DFT results

Task: estimate the optB86b-vdW result for orthorhombic BeHfTe (No. 63).
Answer: net spin moment 0.0 μB/atom

Task: estimate the HSE result for double perovskite La2LiO6Ta.
Answer: net spin moment 0.0 μB/atom

Task: estimate the HSEsol result for chalcopyrite lithium aluminum telluride.
Answer: net spin moment 0.0 μB/atom

Q: What does r²SCAN give for BaGdSb (I4/mmm)?
A: The net spin moment is 2.8 μB/atom.

Task: estimate the r²SCAN result for hexagonal Al3Ge2Lu3Pt (No. 189).
Answer: net spin moment 0.0 μB/atom

Q: What does HSE give for rhombohedral rhodium sulfate (No. 148)?
A: The net spin moment is 0.0 μB/atom.

Q: What does r2SCANh give for π-erbium orthoborate (remark: 4f moments left out)?
A: The net spin moment is 0.0 μB/atom.

Task: estimate the r²SCAN result for tetragonal Cd2Pt3 (No. 139).
Answer: net spin moment 0.0 μB/atom

Q: What does r²SCAN give for alpha-SrCN2 (Pnma)?
A: The net spin moment is 0.0 μB/atom.

Q: What does r2SCAN+rVV10 give for monoclinic AgCuIn2Se2Te2 (No. 5)?
A: The net spin moment is 0.0 μB/atom.

Q: What does HSE give for rhombohedral C2FY4 (No. 166)?
A: The net spin moment is 0.0 μB/atom.

Q: What does r2SCAN+rVV10 give for rock-salt scandium bismuthide (No. 225)?
A: The net spin moment is 0.0 μB/atom.